{"compound": "reaction MgBr₂(g) + e⁻ → MgBr⁺(g) + Br(g) + 2e⁻", "method": "PBE0-D3(BJ)//ωB97X-D3(BJ)", "remark": "not checked against measurements", "thermodynamic threshold energy at 0 K [eV]": 11.71}
{"compound": "AsO₂⁻ formation by electron attachment to gas-phase AsO₂F with loss of a neutral fluorine atom", "method": "B2GP-PLYP-D3(BJ)//ωB97X-D3(BJ)", "remark": "not checked against measurements", "thermodynamic threshold energy at 0 K [eV]": 0.28}
{"compound": "the gas-phase dissociative electron attachment e⁻ + CHF2 → CHF + F⁻", "method": "CCSD(T)//ωB97X-D3(BJ)", "remark": "not checked against measurements", "thermodynamic threshold energy at 0 K [eV]": 1.41}
{"compound": "gas-phase dissociative electron attachment e⁻ + SnMe2Et → SnMeEt⁻ + CH3", "method": "ωB97M-V//ωB97X-D3(BJ)", "remark": "not checked against measurements", "thermodynamic threshold energy at 0 K [eV]": 0.93}
{"compound": "gas-phase dissociative ionization e⁻ + FeCp(SiH3)(CO)2 → Fe(SiH3)(CO)2 + Cp⁺ + 2 e⁻", "method": "r2SCAN-D4//ωB97X-D3(BJ)", "remark": "not checked against measurements; the double hybrid and the other functionals disagree; a ground state's spin is unsure", "thermodynamic threshold energy at 0 K [eV]": 12.52}
{"compound": "dissociative electron capture by gaseous GaClBr to give GaCl + Br⁻", "method": "ωB97M-V//ωB97X-D3(BJ)", "remark": "not checked against measurements", "thermodynamic threshold energy at 0 K [eV]": -1.87}
{"compound": "electron-attachment-induced dissociation of gaseous CN into C⁻ and a neutral nitrogen atom", "system": "parent molecule: cyano radical", "method": "PBE0-D3(BJ)//ωB97X-D3(BJ)", "remark": "not checked against measurements", "thermodynamic threshold energy at 0 K [eV]": 6.20}
{"compound": "the gas-phase ion-pair formation e⁻ + Sn(OH)(dmamp) → Sn(OH)⁻ + dmamp⁺ (rearranged) + e⁻", "system": "dmamp: 1-dimethylamino-2-methyl-2-propoxo", "method": "ωB97M-V//ωB97X-D3(BJ)", "remark": "not checked against measurements", "thermodynamic threshold energy at 0 K [eV]": 8.07}
{"compound": "gas-phase dissociative electron attachment e⁻ + i-C3F7OCH3 → (CF3)2CFOCH2 + H⁻", "system": "parent molecule: heptafluoroisopropyl methyl ether", "method": "ωB97M-V//ωB97X-D3(BJ)", "remark": "not checked against measurements", "thermodynamic threshold energy at 0 K [eV]": 3.47}
{"compound": "SiF₂⁻ formation by electron attachment to gas-phase SiF₂I with loss of a neutral iodine atom", "method": "CCSD(T)//ωB97X-D3(BJ)", "remark": "not checked against measurements", "thermodynamic threshold energy at 0 K [eV]": 0.81}
{"compound": "BH⁺ + PH₃ + 2e⁻ channel in electron ionization of gas-phase BH(PH₃)", "method": "CCSD(T)//ωB97X-D3(BJ)", "remark": "not checked against measurements", "thermodynamic threshold energy at 0 K [eV]": 10.45}
{"compound": "the gas-phase dissociative electron attachment e⁻ + InCl2(NH3) → InCl2⁻ + NH3", "method": "B2GP-PLYP-D3(BJ)//ωB97X-D3(BJ)", "remark": "not checked against measurements", "thermodynamic threshold energy at 0 K [eV]": -2.47}